O-site N dopant in a-In2O3, at an O site with original In–O bond lengths of 2.09, 2.14, 2.21 and 2.27 Å; DD-PBE0 (remark: a learned potential made the glass; not checked against measurements, and a related check on crystals missed; a single hole may be bound too weakly; one site in one model); (+/0) level's depth below the conduction band minimum: 0.19 eV; (0/-) level's depth below the conduction band minimum: 0.98 eV; (+/0) level relative to the valence band maximum: 2.47 eV; (0/-) level relative to the valence band maximum: 1.69 eV